At the HSE level, NaBiO3 (R3c) shows a computed minimum direct band gap of 1.41 eV. At the r2SCAN+rVV10 level, SrCeN2 (#166) shows an E_form of -1.46 eV atom⁻¹.